Calculated properties

## K$_2$Zn$_3$Te$_4$ (space group No. 21)
HSEsol results
calculated least direct gap: 2.25 eV
density: 4.77 g/cm³
energy above competing phases: 42 meV/atom

## Li$_2$PtPb (space group No. 216)
r2SCAN results
calculated band gap: 0.00 eV

## KPd$_2$Br$_4$Cl (space group No. 9)
r2SCAN+rVV10 results
density: 4.46 g/cm³
energy above competing phases: 50 meV/atom
cohesive energy: 2.96 eV/atom

## LiAuSe (space group Cmme)
HSE06 with spin-orbit coupling results
excess of the least direct gap over the band gap by HSE06 with spin-orbit coupling: 0.20 eV
narrowing of HSE06's band gap by spin-orbit coupling: 0.12 eV